We ran hybrid DFT (HSE06) on Ta3W2N5 [P-6m2] and found that its DOS within ~0.4 eV of E_F is 0.317 states/eV per atom.